Computed values

Q: What does r2SCAN+U give for inverse weberite MnFeF5·2H2O?
A: The a-axis electron effective mass is 2.9 m₀, the effective mass of electrons along the crystallographic b axis is 7.9 m₀ and the electron effective mass along c is 22 m₀.

Q: What does r2SCAN+rVV10 give for C22H28K2O14 (P-1, #2)?
A: The me* at 2° from a is 2.4 m₀ and the conduction-band effective mass at 6° to the b direction is 30 m₀.

Q: What does r2SCAN+rVV10 give for Y2NICl2 (C2/m, #12)?
A: The effective mass of electrons along the crystallographic b axis is 0.84 m₀, the electron mass 15° off the ab-plane normal is 33 m₀ and the me* at 15° from a is 39 m₀.

Q: What does r2SCAN+U+rVV10 give for K2Ag2NiCl6 (C2/m, #12)?
A: The electron effective mass along a direction 14° from [101] is 5.6 m₀ and the effective mass of electrons along the crystallographic b axis is 8.3 m₀.

Task: estimate the r2SCAN result for CuSeO4 (C2/c, #15).
Answer: electron effective mass along a direction 5° from [10−1] 6.4 m₀, effective mass of electrons along the crystallographic b axis 7.3 m₀ and electron effective mass along a direction 7° from [101] 10 m₀

Task: estimate the r2SCAN+rVV10 result for ordered Cs0.5K1.5S (P-4m2, #115).
Answer: me* (∥ ab) 0.38 m₀ and electron effective mass along c 0.39 m₀

When ZnS (wurtzite, P63mc) is measured, the electron mass is 0.28 m_e (in the basal plane) and the electron mass is 0.28 m_e (along c).
Q: What does r2SCAN give for ZnS (P3m1, #156)?
A: The me* (∥ ab) is 0.21 m₀ and the electron effective mass along c is 0.21 m₀.

Task: estimate the r2SCAN+rVV10 result for Fr4AuCl3 (Cmmm).
Answer: electron effective mass along c 0.44 m₀, a-axis electron effective mass 0.47 m₀ and effective mass of electrons along the crystallographic b axis 1.6 m₀